We ran r2SCAN+rVV10 on an unsupported 5-cation-layer ZrO2 (111) slab cleaved from the monoclinic P21/c phase (49 Å² surface cell, 4 HF added to each of the top and bottom faces) (remark: not checked against measurements; sensitive to the arrangement of H) and found that its absolute difference in E_vac between the top and bottom surfaces is 0.00 eV and its ionisation energy change ΔIE from the bare film (bulk band-edge reference, two-face average) is 0.66 eV.
We ran optB88-vdW//r2SCAN+rVV10 on the reaction SiH3(nBu) → SiH2(nBu)* + H* (SiH3(nBu) = butylsilane) on bare W(110) (1.13 nm² cell) (remark: not checked against measurements) and found that its ΔE_rxn (separated reactants → adsorbed products, surface annealed) is -3.07 eV.
When the reaction Sb (second layer) + Si (top layer) → Sb (top layer) + Si (second layer) (direct exchange between the top two layers; the two bonded atoms swap places directly, with no adatom or vacancy to help) on clean Si(001)-2×1 at an in-plane strain of −3.0% (periodic surface cell, 2.22 nm²) is calculated with HSE06-D3(BJ)//r2SCAN+rVV10 (remark: not checked against measurements), the E_a is 0.75 eV, the E_a,rev is 1.99 eV and the effective energy barrier (largest climb from any state to any later state on the path) is 0.75 eV.
When the reaction Si-O + HF → Si-F + H-O of one molecule with one Si-O bond in porous organosilicate glass (SiCOH) with two methyl groups to three Si (modelled as Si27C18O45H54) (at one 1.62 Å bond picked as typical, with the attacked Si bonded to 3 O and 1 C, and the leaving O to 2 Si at an angle of 139° to the bond) is calculated with r2SCAN+rVV10 (remark: the glass is a bond-switching model), the calculated electronic gap of the cell at k = 0 before the gas molecule enters is 6.24 eV, the calculated cell bandgap at the Γ point with the molecule adjacent, prior to reaction is 6.19 eV and the calculated Γ-point band gap of the product supercell is 6.09 eV.
When an In atom (bonded to 5 O; 3.47 Å from the defect) at an O vacancy holding one H (charge +1; as H on metal; the missing O was bonded to 2 In and 2 Zn; nearest metals Zn at 2.0 Å, Zn at 2.0 Å, In at 2.1 Å, Zn at 3.2 Å and Ga at 3.3 Å) in amorphous InGaZnO4 (cooled at 270 K/ps) is calculated with LAK on r2SCAN geometries (remark: such values missed their lab check, which had only other elements; a learned potential made the glass; includes a lasting rearrangement of the glass), the indium-115 quadrupolar coupling C_Q is -260 MHz.
We ran hybrid DFT (HSE06) on Cd on C's site in 3C-SiC in F-43m (charge +4) (remark: from a small supercell, whose images affect the defect strongly; rough, as an atom is too loosely held to be harmonic) and found that its radial force constant k_r between Cd and each of its 4 nearest Si neighbours is 9.2 eV/Å².
When gaseous Mo(EtCp)(NO) (name: (ethylcyclopentadienyl)(nitrosyl)molybdenum) is calculated with ωB97M-V without VV10//ωB97X-D3(BJ) (remark: a ground state's spin is unsure), the net dipole moment is 4.16 D.
We ran PBE0-D3(BJ) on gaseous InH2Cl and found that its permanent electric dipole moment is 2.86 D, its energy of the highest-lying occupied molecular orbital is -8.23 eV, its calculated ΔE_HOMO-LUMO is 6.22 eV, its E_ZPE is 33.5 kJ/mol, its standard-state entropy at 298 K is 276 J/(mol K) and its calculated harmonic wavenumber of the strongest IR absorption band is 1878 cm⁻¹.
We ran B2GP-PLYP-D3(BJ)//ωB97X-D3(BJ) on the gas-phase dissociative electron attachment e⁻ + Si(NMe2)(OMe)2 → Si(OMe)2 + NMe2⁻ (remark: not checked against measurements) and found that its thermochemical onset at 0 K is 1.50 eV.
When gaseous SiH3(CH2SiMe3) (name: (trimethylsilylmethyl)silane) is calculated with ωB97M-V//ωB97X-D3(BJ), the weight of C-centered 2p orbitals in the vertical-ionization hole orbital is 63 %, the weight of Si-centered 3p orbitals in the vertical-ionization hole orbital is 21 %, the weight of H-centered 1s orbitals in the vertical-ionization hole orbital is 12 % and the hole-orbital RMS radius (vertical ionisation) is 2.2 Å.
We ran optB88-vdW//rev-vdW-DF2 on the reaction CH* → C* + H* on Co/Si-terminated CoSi(100) (remark: the same calculation in rev-vdW-DF2 missed its lab check) and found that its activation energy from the adsorbed reactant is 1.87 eV.
When a Si atom (bonded to 3 C and Cl) of intact adsorbed SiMe3Cl on bare Si(100), with buckled dimers (p(2×2)) (coverage 0.85 per nm²) is calculated with r2SCAN on r2SCAN+rVV10 geometries (remark: at best metastable, as a reacted form is lower; less sure, as electrons probably drifted into a level that the hole pulls down), the Bader charge on core-ionised Si, counting the hole's positive charge is 1.78 e and the extra electrons in the adsorbate's Bader volumes with the core hole relative to the ground state (overestimate of charge transfer) is 0.23.